Simulation summary

We ran PBE0@PBE on a tetragonal ZrO2(1 0 0) slab (t_film = 9.1 Å) and found that its E_vac − E_VBM is 6.63 eV. When a Mg4S3Te(11-20) slab (space group P3m1, trigonal) (t_film = 6.2 Å) is calculated with rSCAN, the E_vac − E_VBM is 5.97 eV. When a sheet of Hf3S3TeSe2 is calculated with PBE, the E_vac − E_VBM is 5.41 eV. When a CuPt-ordered In2AsSb(11-20) slab (t_film = 6.8 Å) is calculated with PBE, the E_vac − E_VBM is 4.74 eV. We ran HSE06@PBE on a sheet of SnMgO2 (space group Aem2, orthorhombic) (1 layer thick) and found that its E_vac − E_VBM is 5.76 eV. When a c-Si(0 0 1) slab (film thickness: 6.8 Å, termination: H) is calculated with HSE06, the E_vac − E_VBM is 5.78 eV. We ran LDA on a LuScO3(11-20) slab (space group P3m1, trigonal) (t_film = 6.9 Å) and found that its E_vac − E_VBM is 5.04 eV. When a MgZnO2(1 1 0) slab (space group P4/mmm, tetragonal) (t_film = 8.6 Å) is calculated with PBE, the E_vac − E_VBM is 4.60 eV. When a scheelite-type ZrSiO4(0 0 1) slab (t_film = 5.2 Å) is calculated with PBE, the E_vac − E_VBM is 7.44 eV. We ran PBEsol on the (010) surface of ZnGeN2 (space group P21/c) (9.6 Å film) and found that its E_vac − E_VBM is 5.90 eV. We ran PBE+D3(BJ) on an Al3BP4(0 1 0) slab (space group Cm, monoclinic) (t_film = 7.4 Å) and found that its E_vac − E_VBM is 5.46 eV. We ran HSE06@PBE on a sheet of Hf3Se5S and found that its E_vac − E_VBM is 6.88 eV. When a wurtzite InP(10-10) slab (t_film = 10.7 Å) is calculated with PBE, the E_vac − E_VBM is 5.08 eV. Experimentally, InP (F-43m) has an ionisation energy of 5.7 eV (photoemission threshold). We ran r2SCAN on substitutional bismuth on the selenium site (Bi_Se) (next to 1 Mo and 2 W) in a sheet of WMoS2Se2 (substitution level 1/12) (remark: doubtful) and found that its E_vac − E_VBM is 5.96 eV. We ran PBE on a GeSi3(0 1 0) slab (space group Pmn2_1, orthorhombic) (film thickness: 7.8 Å, termination: H) and found that its E_vac − E_VBM is 4.75 eV. We ran LDA on a sheet of WMoSe4 (space group Pmma, orthorhombic) (thickness of 3 layers) and found that its E_vac − E_VBM is 5.18 eV. We ran LDA on a sheet of Sn2SeS3 (space group P-3m1) (2 layers) and found that its E_vac − E_VBM is 6.59 eV. When a sheet of BiSbSeTe2 (space group C2/m, monoclinic) (thickness of 2 layers) is calculated with HSE06@PBE, the E_vac − E_VBM is 4.95 eV. When a sheet of SnSSe (space group P3m1) (1 layer) is calculated with PBE+D3(BJ) (remark: doubtful), the E_vac − E_VBM is 5.97 eV. We ran PBEsol on a zinc-blende BP(1 1 0) slab (t_film = 11.2 Å) and found that its E_vac − E_VBM is 5.54 eV. We ran PBEsol on a Th2CeO6(0 0 1) slab (space group Immm, orthorhombic) (t_film = 11.7 Å) and found that its E_vac − E_VBM is 4.53 eV. We ran HSE06@PBE on a sheet of As2O3 (space group Fdd2, orthorhombic) (1 layer thick) and found that its E_vac − E_VBM is 6.82 eV. When the (1 1 0) surface plane of stishovite (SiO2) (space group P4_2/mnm, tetragonal) (t_film = 14.8 Å) is calculated with PBEsol, the E_vac − E_VBM is 7.91 eV. Measurements on SiO2 (amorphous) find an ionisation energy of 9.4 eV. When the (110) surface of MgCd2ZnS2O2 (space group Amm2) (5.2 Å film) is calculated with PBE, the E_vac − E_VBM is 5.42 eV. When a HfZrO4(0 1 0) slab (space group Pmmn, orthorhombic) (t_film = 7.1 Å) is calculated with LAK, the E_vac − E_VBM is 6.21 eV. When a sheet of Ga4Te2SeS (space group Cm) (1 layer) is calculated with PBE+D3(BJ) (remark: doubtful), the E_vac − E_VBM is 5.59 eV. When a BeZnO2(11-20) slab (space group P3m1, trigonal) (t_film = 7.4 Å) is calculated with HSE06, the E_vac − E_VBM is 7.15 eV. When a wurtzite MgSe(10-10) slab (space group P6_3mc, hexagonal) (t_film = 7.3 Å) is calculated with r2SCAN+D3(BJ), the E_vac − E_VBM is 6.60 eV. When a sheet of Ga2SeS (space group P3m1, trigonal) (1 layer thick) is calculated with LDA (remark: doubtful), the E_vac − E_VBM is 6.23 eV. When a SnO2(0001) slab (space group P3_221, trigonal) (t_film = 6.4 Å) is calculated with HSE06@PBE, the E_vac − E_VBM is 9.33 eV. When SnO2 (P42/mnm) is measured, the ionisation energy is 8.6 eV. We ran PBE+D3 on the (11-20) surface of Mg2CdZnO4 (space group P3m1) (6.6 Å film) and found that its E_vac − E_VBM is 5.77 eV. When a Ru2GaP(1 0 0) slab (space group P2_1, monoclinic) (t_film = 4.7 Å) is calculated with PBE, the E_vac − E_VBM is 4.65 eV.